Simulation summary

formula  space group  functional  formation energy per atom [eV/atom]
CaBi2O4  R-3m  r²SCAN+rVV10  -1.85